First-principles data

At the LAK level, MoTaS2Se2 (P3m1, trigonal) (+2.25% shear strain between [1-100] and [11-20]) shows a density of states within about 0.2 eV of the Fermi level of 0.395 states/eV per atom. According to r²SCAN, Ga2ZnSiO6 (P4/mmm, tetragonal) (on the lattice of ZnIn2SiO6) has a density of states within about 0.2 eV of the Fermi level of 0.347 states/eV per atom. According to rev-vdW-DF2, Zn4PbSe5 (I4/mmm, tetragonal) has a density of states within about 0.2 eV of the Fermi level of 0.200 states/eV per atom. At the GGA-PBE level, a two-dimensional crystal of SnMo3Te8 shows a density of states within about 0.2 eV of the Fermi level of 0.440 states/eV per atom. At the TPSS level, Ni2CeSiGe (I4mm, tetragonal) shows a density of states within about 0.2 eV of the Fermi level of 1.263 states/eV per atom. According to GGA-PBE, ordered PdGe0.5Si0.5 (Pmn21, orthorhombic) (+3% uniaxial strain along [010], other dimensions held) has a density of states within about 0.2 eV of the Fermi level of 0.261 states/eV per atom, an energy relative to the unstrained cell of 7.658 meV/atom and a uniaxial stress, positive in tension of 5.225 GPa. According to GGA-PBEsol, Ni2HfSrSb2 (R3m, rhombohedral) (-1% uniaxial strain along [1-100]) has a density of states within about 0.2 eV of the Fermi level of 0.242 states/eV per atom, an energy relative to the unstrained cell of 0.936 meV/atom and a uniaxial stress, positive in tension of -1.195 GPa. According to GGA-PBEsol, TaGa3 (I4/mmm) (+2% biaxial strain in the (001) plane) has a density of states within about 0.2 eV of the Fermi level of 0.228 states/eV per atom, an energy relative to the unstrained cell of 12.15 meV/atom and a mean in-plane stress, positive in tension of 5.895 GPa. According to GGA-PBE, TaSiCSn (Pmm2, orthorhombic) (at 10 GPa) has a density of states within about 0.2 eV of the Fermi level of 0.486 states/eV per atom and a mean Fermi velocity of 4.199 10⁵ m/s. According to rVV10, OsIrSe4 (P2/m) has a density of states within about 0.2 eV of the Fermi level of 0.997 states/eV per atom. At the LAK level, AlPtRhFe (Pmmm, orthorhombic) shows a density of states within about 0.2 eV of the Fermi level of 0.572 states/eV per atom, a mean Fermi velocity of 3.511 10⁵ m/s, a spin polarisation near the Fermi level of -69.28 % and a largest spin moment on one atom of 3.395 μB. According to revTPSS, Cu5AgPt2 (Cmmm, orthorhombic) (+1.5% biaxial strain in the (010) plane) (remark: doubtful) has a density of states within about 0.2 eV of the Fermi level of 0.365 states/eV per atom. According to WC, Fe3Mn (Cmmm, orthorhombic) has a density of states within about 0.2 eV of the Fermi level of 0.984 states/eV per atom, a mean Fermi velocity of 2.978 10⁵ m/s, a spin polarisation near the Fermi level of 46.15 % and a largest spin moment on one atom of 2.314 μB. At the LDA level, SnCoCuPd (P3m1, trigonal) (remark: doubtful) shows a density of states within about 0.2 eV of the Fermi level of 0.613 states/eV per atom. At the r²SCAN level, Nb2Si (P-3m1, trigonal) shows a density of states within about 0.2 eV of the Fermi level of 0.465 states/eV per atom and a mean Fermi velocity of 6.095 10⁵ m/s. According to GGA-PBE, MoVN2 (P-6m2, hexagonal) (+1.5% uniaxial strain along [11-20]) has a density of states within about 0.2 eV of the Fermi level of 0.502 states/eV per atom, a mean Fermi velocity of 3.998 10⁵ m/s, an energy relative to the unstrained cell of 3.423 meV/atom and a uniaxial stress, positive in tension of 7.998 GPa.